Ga2Si2O7 (P-1) by HSE06 hybrid DFT -> cell volume per atom 11.1 Å³/atom